DFT results

Ca2PtAs2 in C2/m, (001) surface, 9.6 Å film / DFT (r2SCAN) / work function: 4.3 eV
Pd3Sn in I4/mmm, (100) surface, 4.1 Å film / r²SCAN+SOC / work function: 4.7 eV
TaNi2Al5 in I4/mmm, (100) surface, 9.8 Å film / hybrid DFT (HSE06) / work function: 4.5 eV
Fe3Sn in Pm-3m, cubic, (111) surface plane, 4.3 Å thin film / DFT (LDA) / work function: 4.6 eV
TiNbRu2 in P4/mmm, tetragonal, (110) surface plane, 10.8 Å thin film / GAM / work function: 4.2 eV
Mg3Rh2Zn4 in C2/m, (100) surface, 12.5 Å film / hybrid DFT (HSE06) / work function: 3.7 eV
Mg3Rh2NiIn3 in P-62m, (10-10) surface, 6.5 Å film / DFT-PBEsol / work function: 4.2 eV
IrCo4Ni2 in R3m, (11-20) surface, 5.1 Å film / DFT-PBEsol / work function: 4.7 eV
Ti2ZnGe3, thin (110)-oriented layer, thickness ≈ 8 Å, indices referred to the ordered cell / DFT-PBEsol / work function: 4.3 eV
MgTiIrAl in F-43m, cubic, (110) surface plane, 4.4 Å thin film / DFT (LDA) / work function: 4.3 eV
SrNiCu2 in R-3m, rhombohedral, (10-10) surface plane, 7.1 Å thin film / WC / work function: 3.0 eV
Ta3W in R-3m, rhombohedral, (0001) surface plane, 4.7 Å thin film / hybrid DFT (HSE06) / work function: 3.6 eV
Ce2S3, (001) film, about 8 Å thick / PBEsol+SOC / work function: 3.7 eV
Au2Sb in P63/mmc, hexagonal, (0001) surface plane, 4.3 Å thin film / DFT (r2SCAN) / work function: 4.7 eV
ZrSnS2Te2, 2D sheet / SOGGA (remark: doubtful) / work function: 5.3 eV
Ir2NiCu2Al5 in Amm2, orthorhombic, (010) surface plane, 4.2 Å thin film / DFT-PBEsol / work function: 4.8 eV